Computed values

- P at the Σ17(410)[001] STGB in fcc Cu, 1 solute atom per 0.79 nm²: RPBE (remark: the same calculation in r2SCAN missed its lab check) E_seg at the most favorable segregation site, relative to a substitutional site in bulk Cu (negative if bound) -0.67 eV
- interfacial Al in the Cu(111)/N-TiN(111) coincidence interface (N-terminated TiN), solute at the most compressed of the Cu sites, 0.66 nm² of interface per solute, matching 4:3 surface unit cells, rotated 30°, TiN at -2.4% and -2.4% strain: r²SCAN (remark: not checked against measurements; an idealized interface, with no sites tried inside the TiN) E_seg vs. substitutional solute in bulk Cu (E_seg < 0: segregation favored) -0.12 eV
- In at the coincidence-site interface formed by joining Cu(111) to Ru(0001), substitutional Cu site, distance to interface 3.2 Å, area per solute atom 0.72 nm², surface unit cell ratio 13:12, rotation angle 16.1°, Ru strain -2.7% and -2.7%: r²SCAN (remark: not checked against measurements; an idealized interface, with no sites tried inside the Ru) E_seg vs. substitutional solute in bulk Cu (E_seg < 0: segregation favored) -0.06 eV
- Si segregant at the N-terminated Cu(111)/WC-type TaN(0001) coincidence interface, one solute atom per 0.66 nm², with TaN strained -0.6% and -0.6% to fit a 4:3 surface-cell match at 30° rotation: r²SCAN (remark: not checked against measurements; an idealized interface, with no sites tried inside the TaN) E_seg at the most favorable segregation site, relative to a substitutional site in bulk Cu (negative if bound) -0.50 eV